Computed values

When TiMoRuAu (F-43m) (at a pressure of 2 GPa) is calculated with GGA-PBE, the density of states within about 0.2 eV of the Fermi level is 1.356 states/eV per atom and the mean Fermi velocity is 1.944 10⁵ m/s.

We ran GGA-PBE on ZrSn3O8 (P3m1) and found that its formation energy is -1.72 eV/atom.

We ran GGA-PBEsol on HfVO4 (Pmn21) and found that its net magnetic moment is 0.17 μB/atom.

We ran GGA-PBEsol on RuCo2NiSi8 (P2/m) (remark: doubtful: it includes the strain energy of another functional's geometry) and found that its formation energy is -0.49 eV/atom.

We ran rev-vdW-DF2 on GaB5N3P3 (P-6m2) (at a pressure of 0.5 GPa) and found that its calculated smallest direct gap is 0.636 eV.

When GaAlAsSb (R3m) (+0.8% biaxial strain parallel to (0001)) is calculated with PBE+D4, the volume is 26.4 Å³/atom.

We ran DFT-LDA on ZrSSe (R3m) and found that its mean Fermi velocity is 1.912 10⁵ m/s.

We ran SevenNet-l3i5+D3(BJ) (machine-learned potential) on HfZr2Se6 (C2/m) (ε_[100] = +1.6%, uniaxial) and found that its volume is 24.8 Å³/atom.